Computed values

PBE+D3(BJ) run on Hf2SSeTe2 in P3m1, neutral H interstitial, 24-atom cell finished: electronic density of states near the Fermi level (within about 0.4 eV) = 0.225 states/eV per atom
r²SCAN run on ScNi2 in Fd-3m finished: electronic density of states near the Fermi level (within about 0.4 eV) = 0.783 states/eV per atom
PBE run on HfZr₇N₈ in I4/mmm, No. 139, substitutional tin on the zirconium site (SnZr) (site 3 of 3), 14.3% Sn doping finished: electronic density of states near the Fermi level (within about 0.4 eV) = 0.317 states/eV per atom
PBE run on GaAl₃N₃P in P3m1, No. 156, substitutional zinc on the aluminum site (ZnAl) (site 3 of 3), 8.33% Zn doping finished: electronic density of states near the Fermi level (within about 0.4 eV) = 0.046 states/eV per atom